Computed values

Compound; Symmetry; Case; Theory; Remark; Result
rhombohedral MnPtS2; R-3m, rhombohedral; -; PET-OMat-S (machine-learned potential); -; lowest optical phonon at the zone centre (negative if imaginary) 88.14 cm⁻¹
CrMn2Pt; Fm-3m; -; PET-OMat-S (machine-learned potential); -; lowest optical phonon at the zone centre (negative if imaginary) 152.6 cm⁻¹
cubic KAg3HfTe4; P-43m, cubic; -; PET-MAD-S 1.6 (machine-learned potential); -; lowest optical phonon at the zone centre (negative if imaginary) 27.54 cm⁻¹
beta-KrF2; -; -; HSE06+D3; -; lowest optical phonon at the zone centre (negative if imaginary) 40.79 cm⁻¹
Na2Zn2AsP; P-4m2; -; PET-OMAD-S (machine-learned potential); -; lowest optical phonon at the zone centre (negative if imaginary) 61.05 cm⁻¹
monoclinic Ca3Ga4Al2; C2/m, monoclinic; -; PET-MAD-S 1.6 (machine-learned potential); -; lowest optical phonon at the zone centre (negative if imaginary) 61.13 cm⁻¹
tetragonal LaCuV2O7Cl; P4/mmm, tetragonal; -; SevenNet-l3i5 (machine-learned potential); -; lowest optical phonon at the zone centre (negative if imaginary) -161.0 cm⁻¹
rhombohedral FrRb2Ag3Sb2; R-3m, rhombohedral; -; DFT (PBEsol); -; lowest optical phonon at the zone centre (negative if imaginary) 34.58 cm⁻¹
Cu2SnSeS2; Cc; -; DFT (r2SCAN); -; lowest optical phonon at the zone centre (negative if imaginary) 52.84 cm⁻¹
monoclinic Mg3CdBeSeTe4; Cm, monoclinic; -; DFT (r2SCAN); -; "lowest optical phonon at the zone centre (negative if imaginary) -41.85 cm⁻¹; mean electronic relative permittivity 5.681; long-wavelength refractive index (mean over directions) 2.383"
rhombohedral Cr5Al2CN2; R-3m, rhombohedral; -; MACE-MPA-0 (machine-learned potential); not the ground state; lowest optical phonon at the zone centre (negative if imaginary) 71.51 cm⁻¹
rhombohedral IrNi3Ag4; R3m, rhombohedral; -; PET-OMat-S (machine-learned potential); -; lowest optical phonon at the zone centre (negative if imaginary) 31.56 cm⁻¹
C20H8Cl4N2; P21/c; at 3 GPa; r²SCAN+D3(BJ); -; lowest optical phonon at the zone centre (negative if imaginary) 35.80 cm⁻¹
Ga7N5P2; I-4m2; -; PET-MAD-S 1.6 (machine-learned potential); -; lowest optical phonon at the zone centre (negative if imaginary) 68.93 cm⁻¹
monoclinic Fe3Co3Pt2Ni2; Pm, monoclinic; -; EAM (force field); doubtful: it relaxed to a cell whose proportions differ from the given one's by over 8%; lowest optical phonon at the zone centre (negative if imaginary) 84.97 cm⁻¹
Rb2Sn2PBi; P3m1; -; SevenNet-l3i5 (machine-learned potential); -; lowest optical phonon at the zone centre (negative if imaginary) 21.22 cm⁻¹
2H-PbI2; P-3m1, trigonal; -; rev-vdW-DF2; -; lowest optical phonon at the zone centre (negative if imaginary) 59.88 cm⁻¹
tetragonal In3Lu4Ga; P4/mmm, tetragonal; -; PET-OMAD-S (machine-learned potential); -; lowest optical phonon at the zone centre (negative if imaginary) 42.37 cm⁻¹
orthorhombic Nb2Fe3Pt3; Pmmm, orthorhombic; -; MACE-MPA-0 (machine-learned potential); -; lowest optical phonon at the zone centre (negative if imaginary) 90.17 cm⁻¹
rhombohedral PbAs2S4; R-3m, rhombohedral; -; rev-vdW-DF2; -; lowest optical phonon at the zone centre (negative if imaginary) 40.62 cm⁻¹
hexagonal In5C3N; P6_3mc, hexagonal; -; DFT (PBEsol); -; lowest optical phonon at the zone centre (negative if imaginary) 32.25 cm⁻¹
cubic Y3Tl; Pm-3m, cubic; -; HISS; -; lowest optical phonon at the zone centre (negative if imaginary) 78.86 cm⁻¹
IrNiCuAl; Pmmm; -; optPBE-vdW; -; lowest optical phonon at the zone centre (negative if imaginary) 114.5 cm⁻¹
tetragonal Co2Pd2Fe; I4mm, tetragonal; -; PET-OMat-S (machine-learned potential); -; lowest optical phonon at the zone centre (negative if imaginary) 91.37 cm⁻¹